Calculations on KBi$_{2}$ [Fd$\bar{3}$m, #227] with PBEsol yield a resistivity at 300 K of a square wire 8 nm wide of 46.5 μΩ cm.